With DD-r2SCAN, we obtain for interstitial Hf (Hfᵢ) in Si (total magnetization (μB): 3 for q = +1, 2 for q = 0) (remark: the spin is unsure; such values missed their lab check) a PL band width W(0 K) for electron capture by the +1 state of 0.09 eV and a spectral width of the emission at T = 0 K (h⁺ capture, initial q = 0) of 0.10 eV.
With DFT-r2SCAN, we obtain for an O atom (bonded to 3 Ga; 2.95 Å from the defect) at interstitial H (charge +1; as a hydroxyl; nearest metals Ga at 2.5 Å, Ga at 2.5 Å, Ga at 2.7 Å, Ga at 2.7 Å and Ga at 2.8 Å) in amorphous In-Ga-Zn oxide (In:Ga:Zn = 1:4:1) (remark: not checked against measurements; a learned potential made the glass; without the cell's charged background, about 0.2 eV higher per unit of positive charge; with the core hole its sign may differ) an O 1s XPS binding energy shift (initial-state approximation) referenced to the mean of all O sites in the defect-free film of -0.18 eV and an initial-state ΔBE(O 1s) vs. the same atom without the defect of 0.36 eV.